gas-phase dissociative electron attachment e⁻ + PPhCl2 → PPhCl + Cl⁻ by r²SCAN-D4//ωB97X-D3(BJ) (remark: not checked against measurements) → thermodynamic threshold energy at 0 K -0.38 eV
dissociation of gaseous AlClI⁺ into AlI and Cl⁺ by ωB97M-V//ωB97X-D3(BJ) (remark: not checked against measurements) → E_diss at 0 K 8.53 eV
rhombohedral germanium(II) telluride, rhenium at the germanium position by DD-RSH-CAM (remark: a charge may not be stable; this method missed its lab check on levels) → ZPL energy for electron capture by the +1 charge state 0.27 eV, structural relaxation energy after a defect of charge +1 captures an electron 0.08 eV, peak photon energy emitted if electron capture by the +1 charge state is radiative 0.19 eV, photoluminescence linewidth at 300 K for recombination of a conduction-band electron with the defect in charge state +1 0.16 eV
gaseous ReI5 by PBE0-D3(BJ) → EBS − ET (broken-symmetry singlet vs triplet) 27.7 kJ mol⁻¹
w-aluminium nitride, nickel interstitial, defect conc. 1E20/cm3, q = +2, 2 unpaired e⁻, excl. free-carrier scattering by HSE06 (partly with r²SCAN force constants) + T-matrix and Boltzmann transport (remark: the same calculation in r2SCAN missed its lab check on dopants that give free carriers; the defect's scattering is probably a little low; leaves out scattering by the defect's spin or reorientation) → mean phonon scattering rate at 2 THz due solely to defect-induced IFC changes 0.13 ns⁻¹, mean phonon scattering rate at 3 THz due solely to defect-induced IFC changes 0.74 ns⁻¹, mean phonon scattering rate at 4 THz due solely to defect-induced IFC changes 2.6 ns⁻¹, mean phonon scattering rate at 6 THz due solely to defect-induced IFC changes 47 ns⁻¹, mean phonon scattering rate at 8 THz due solely to defect-induced IFC changes 100 ns⁻¹, mean phonon scattering rate at 12 THz due solely to defect-induced IFC changes 140 ns⁻¹
InP (F-43m) with 6.25% of the In atoms replaced by Si (1.2×10²¹ cm⁻³), periodic doping, neutral charge state, lattice vectors held at pristine r2SCAN+rVV10 values, SOC off by LAK on r²SCAN geometries (remark: the same calculation in HSE06 missed its lab check; the sampled k-points may miss some valleys) → EF − E_VBM 2.293 eV, blue shift of the absorption edge 0.793 eV
yttrium aluminum nitride (YAl3N4) (space group Cm), tungsten interstitial, chemically ordered alloy by hybrid DFT (HSE06) (remark: this charge state isn't settled) → minimum W–N interatomic distance in charge state +4 1.85 Å, minimum W–N interatomic distance in charge state 0 1.82 Å, minimum W–N interatomic distance in charge state -1 1.85 Å
added Ru atom in organosilicate glass (SiCOH), methyl-to-silicon ratio 2:3, charge state -1, EF at midgap, averaged over the lowest-energy site of each cell by PBEsol on r²SCAN geometries (remark: not checked against measurements; the glass is a bond-switching model) → E_sol (ref. bulk Ru) 6.11 eV, solution energy relative to an isolated Ru atom -1.66 eV
polar orthorhombic (Pca21) HfO2 with Zr on 50% of the cation sites, with the dopants filling adjacent cation planes in turn, normal to the polar phase's c axis, stress-free, Hf16Zr16O64 cell by DFT (LDA) → a-axis lattice constant 5.198 Å, unit-cell dimension along the b axis 4.997 Å, unit-cell parameter c 5.014 Å
NbI5* + H* → NbI4* + HI* on Si-terminated NbSi2(10-12) by harmonic transition-state theory on RPBE//rev-vdW-DF2 (remark: the surface itself rearranges; further bonds break past the saddle) → log10 of the reverse rate coefficient in s⁻¹ per surface site at 300 °C, for unit coverages of the reacting species 3.0
ordered Ga0.125Al0.875N (space group Cm), boron at the nitrogen position, ordered alloy, Wyckoff 4b, NN: 3 Al + 1 Ga, d_avg = 1.90 Å, growth limit of lowest defect formation energy, Δμ(B) = -1.45 eV, Δμ(N) = -1.3 eV vs. elements by r²SCAN with HSE06 band edges (remark: not checked against measurements) → E_f(q = +1, EF = E_VBM) 5.18 eV, E_f(q = 0, EF = E_VBM) 7.03 eV, E_f(q = -1, EF = E_VBM) 9.88 eV, E_f(q = -2, EF = E_VBM) 13.66 eV, E_form (EF at midgap) 7.03 eV
C6H6 adsorbed on Si-terminated tetragonal MoSi2(112), in-plane cell area 1.65 nm² by r²SCAN+rVV10//rev-vdW-DF2 (remark: not checked against measurements) → average binding energy per adsorbate at 0.6 per nm², with negative meaning bound -0.88 eV, average binding energy per adsorbate at 1.2 per nm², with negative meaning bound -0.81 eV, average binding energy per adsorbate at 1.8 per nm², with negative meaning bound -0.71 eV
InGaZnO4 in a low-density amorphous state at 5.24 g/cm³, O atom (neighbours Ga at 1.84 Å (which has 4 O), Ga at 1.96 Å (5 O), In at 2.11 Å (5 O); 2.43 Å from the defect) at an O vacancy (charge +2; the missing O was bonded to 1 In, 1 Ga and 1 Zn; nearest metals In at 2.5 Å, Zn at 2.7 Å, Ga at 2.8 Å, Zn at 3.0 Å and In at 3.1 Å), broadening width 1 eV, energies corrected to reproduce the experimental peak in ZnO by r²SCAN with half a core hole (remark: not checked against measurements; a learned potential made the glass) → O K-edge σ_abs at peak 1 of 4 1.11 Mb, O K-edge absorption cross section at the 2nd of 4 peaks 1.18 Mb, O K-edge XANES peak cross-section (peak 3 of 4) 0.50 Mb, oxygen K-edge X-ray absorption cross section at peak 4 of 4 0.48 Mb
amorphous 1:1:2 indium-gallium-zinc oxide, In atom (with a share of the trapped electrons; neighbours O at 2.13, 2.13 and 2.26 Å; nearest metal Zn at 2.71 Å; 2.75 Å from the defect) at interstitial H (charge -1; as a hydroxyl; nearest metals In at 2.5 Å, In at 2.6 Å, In at 2.8 Å, Zn at 2.8 Å and Ga at 3.0 Å) by DFT (r2SCAN) (remark: such values missed their lab check, which had only other elements; a learned potential made the glass; metals trap two of the electrons, and in HSE06 such forms are almost never as stable as charge +1; includes a lasting rearrangement of the glass) → ¹¹⁵In NMR quadrupolar coupling parameter C_Q -411 MHz, η (EFG) 0.55
initially bare a-HfO2 with 15.1 HF adsorbed per nm², removal of one surface atom as H2O(g), surface area of 1.20 nm² per cell by HSE06//r²SCAN+rVV10 (remark: not checked against measurements; a rebuilt layer, which a real surface needn't reach; an upper bound; one patch of a glass that a learned potential made) → energy of removal at the most favourable site found, using surface ligands where any are needed 0.66 eV
bixbyite diindium trioxide, missing oxygen atom neighboring carbon at the oxygen position, lowest-energy state along the hop path by DFT (r2SCAN) (remark: depends on the cell's size; a rival form or path lies close; not checked against measurements) → lowest eigenvalue of the elastic dipole tensor in charge state 0 (positive for lattice expansion) 5.9 eV, intermediate eigenvalue of the elastic dipole tensor in charge state 0 (positive for lattice expansion) 9.8 eV, largest principal value of the elastic dipole tensor in charge state 0 (positive for lattice expansion) 11.6 eV
amorphous indium-zinc oxide (1:3 In:Zn), O atom (bonded to 2 In and 2 Zn at 1.95 to 2.16 Å), defect-free quenched configuration #4 by LAK on r²SCAN geometries (remark: such values missed their lab check; a learned potential made the glass) → ¹⁷O NMR quadrupolar coupling parameter C_Q 2.95 MHz
otherwise H-passivated Si(001)-2×1 surface, reaction PH2C(CH3)3(g) → PHC(CH3)3* + H* (dissociative adsorption) at neighbouring atoms of two dimers in one row (bare Si and bare Si), A = 2.36 nm² per surface cell by transition-state theory on HSE06-D3(BJ)//r²SCAN+rVV10 (remark: r2SCAN+rVV10 missed its lab check on barriers) → log10 k (s⁻¹) for barrier crossing from the adsorbed state, 400 °C 11.8, log10 k (s⁻¹) for barrier crossing from the adsorbed state, 600 °C 12.1, log10 k (s⁻¹) for barrier crossing from the adsorbed state, 800 °C 12.2, log10 k (s⁻¹) for barrier crossing from the adsorbed state, 1000 °C 12.3
Ir5Mg2GeB2 (space group P4/mbm), r²SCAN geometry by r²SCAN + Boltzmann transport with a constant mean free path (remark: this method missed its lab check; a component's sign depends on the scattering that is assumed; the bands' parts of the mean Hall coefficient nearly cancel, so unequal scattering could change even its sign; so anisotropic that a polycrystal's value can lie far from the mean) → ordinary Hall coefficient for B ∥ a and ωcτ ≪ 1 at 295 K (RH < 0 for electrons) 3.87 ×10⁻¹⁰ m³/C, low-field ordinary Hall coefficient RH at 295 K for B ∥ c -5.12 ×10⁻¹⁰ m³/C, ordinary ⟨RH⟩ (295 K, B → 0, orientation average) 0.875 ×10⁻¹⁰ m³/C
gaseous Nb(O)H3⁺, doublet, rearranged, cation of: trihydridooxoniobium by ωB97X-D3(BJ) → ZPE 0.679 eV, lowest harmonic frequency 310 1/cm, largest harmonic wavenumber 3745 1/cm
bare Cu(111), Zn atom (in C2H5Zn; bonded to C, and to 3 Cu of the surface) of reacted ZnEt2 (split into C2H5Zn (on Cu) and C2H5 (on Cu)), coverage 0.67 per nm² by r²SCAN ΔSCF on r²SCAN+rVV10 geometries (remark: not checked against measurements; other products may be lower) → core-level Zn 2p3/2 binding-energy shift (relative to Zn bonded to 2 C in gaseous ZnEt2, after adding the adsorbate-free surface's work function) -2.31 eV, initial-state part of the Zn 2p3/2 shift (relative to Zn bonded to 2 C in gaseous ZnEt2, after adding the adsorbate-free surface's work function) 0.73 eV, final-state (screening) part of the Zn 2p3/2 shift (relative to Zn bonded to 2 C in gaseous ZnEt2, after adding the adsorbate-free surface's work function) -3.04 eV
gas-phase dissociative ionization e⁻ + BH2(NHMe) → BH2⁺ + NHMe + 2 e⁻ by ωB97M-V//ωB97X-D3(BJ) (remark: not checked against measurements) → thermodynamic threshold energy at 0 K 14.07 eV
pre-reaction adduct of MoCl5 with the OSiH2OSiH2 ring en route to Mo(OSiH2OSiH2Cl)Cl4 in the gas phase, doublet; second reactant: a molecular model of a siloxane ring of two Si; surface modeled: silica by r²SCAN-D4//ωB97X-D3(BJ) (remark: not checked against measurements) → H_rel (298 K, separated reactants as zero) -77.0 kJ mol⁻¹
perovskite-type BaSnO3, I4/mcm, relaxed at zero stress, pseudocubic axes a ≤ b ≤ c, monodomain, mechanically clamped response at 0 K by DFT-PBEsol (remark: not checked against measurements; its symmetry isn't settled; the gap is narrow, which makes responses unsure) → secant permittivity along b between ±1 MV/cm 21.4, field-induced polarization along b at 1 MV/cm 1.81 μC/cm2, b-axis energy storage density (ESD) at 1 MV/cm 0.90 J/cm³